DFT results

Au2Ca3Ge3 (space group Cmcm) by r²SCAN -> permittivity at 633 nm (ε1) 8.4, permittivity at 633 nm (ε2) 15
Au2CaIn (space group P6_3/mmc) by r²SCAN -> permittivity at 633 nm (ε1) -12, permittivity at 633 nm (ε2) 8.2